DFT results

orthorhombic Pb2CoGdSi [#42] by r²SCAN → longitudinal sound velocity v_l (polycrystalline) 3.495 km s⁻¹, isotropic aggregate V_S 1.797 km s⁻¹, elastic-constant Debye temperature T_D 213.4 K
ZrTi2MoZn2 [Cmmm] by HSE06 → longitudinal sound velocity v_l (polycrystalline) 5.269 km s⁻¹, isotropic aggregate V_S 2.721 km s⁻¹, elastic-constant Debye temperature T_D 355.0 K
BeTe [F-43m] by HSE06 → longitudinal sound velocity v_l (polycrystalline) 4.844 km s⁻¹, isotropic aggregate V_S 2.937 km s⁻¹, elastic-constant Debye temperature T_D 343.3 K
rhombohedral CuPt2Co [#160] by PBEsol → longitudinal sound velocity v_l (polycrystalline) 4.782 km s⁻¹, isotropic aggregate V_S 2.455 km s⁻¹, elastic-constant Debye temperature T_D 345.6 K
Ca2RuH6 [Fm-3m] by SevenNet-0 (machine-learned potential) → longitudinal sound velocity v_l (polycrystalline) 4.784 km s⁻¹, isotropic aggregate V_S 2.432 km s⁻¹, elastic-constant Debye temperature T_D 370.2 K
monoclinic SnSi2Ge6C [#8] by PBEsol → longitudinal sound velocity v_l (polycrystalline) 5.428 km s⁻¹, isotropic aggregate V_S 3.216 km s⁻¹, elastic-constant Debye temperature T_D 386.4 K
monoclinic NbTaY6O14 [#5] by PBEsol → longitudinal sound velocity v_l (polycrystalline) 6.563 km s⁻¹, isotropic aggregate V_S 3.728 km s⁻¹, elastic-constant Debye temperature T_D 523.5 K
orthorhombic W3NbC4 [#42] by PBEsol → longitudinal sound velocity v_l (polycrystalline) 7.155 km s⁻¹, isotropic aggregate V_S 4.228 km s⁻¹, elastic-constant Debye temperature T_D 636.4 K
orthorhombic Al5Cu2CoRh2 [#38] by PBEsol → longitudinal sound velocity v_l (polycrystalline) 6.077 km s⁻¹, isotropic aggregate V_S 2.990 km s⁻¹, elastic-constant Debye temperature T_D 428.3 K
cubic ZnRhSc2 [#225] by PET-MAD-S 1.6 (machine-learned potential) → longitudinal sound velocity v_l (polycrystalline) 5.123 km s⁻¹, isotropic aggregate V_S 2.582 km s⁻¹, elastic-constant Debye temperature T_D 332.5 K
orthorhombic MnMoFe2 [#71] by PBEsol → longitudinal sound velocity v_l (polycrystalline) 6.447 km s⁻¹, isotropic aggregate V_S 3.223 km s⁻¹, elastic-constant Debye temperature T_D 471.1 K
NaCl-type calcium monotelluride by PET-MAD-S 1.6 (machine-learned potential) → longitudinal sound velocity v_l (polycrystalline) 4.208 km s⁻¹, isotropic aggregate V_S 2.490 km s⁻¹, elastic-constant Debye temperature T_D 257.1 K
monoclinic AlGaInP3 [#9] by PBEsol → longitudinal sound velocity v_l (polycrystalline) 5.931 km s⁻¹, isotropic aggregate V_S 3.320 km s⁻¹, elastic-constant Debye temperature T_D 393.6 K
CrIr2Rh [I-4m2] by PBEsol → longitudinal sound velocity v_l (polycrystalline) 5.974 km s⁻¹, isotropic aggregate V_S 3.511 km s⁻¹, elastic-constant Debye temperature T_D 488.9 K
monoclinic Ir5Fe [#8] by PBEsol → longitudinal sound velocity v_l (polycrystalline) 5.165 km s⁻¹, isotropic aggregate V_S 2.780 km s⁻¹, elastic-constant Debye temperature T_D 386.5 K
CsRb3Sr4Sb4 [I4mm] by PBEsol → longitudinal sound velocity v_l (polycrystalline) 2.597 km s⁻¹, isotropic aggregate V_S 1.361 km s⁻¹, elastic-constant Debye temperature T_D 127.6 K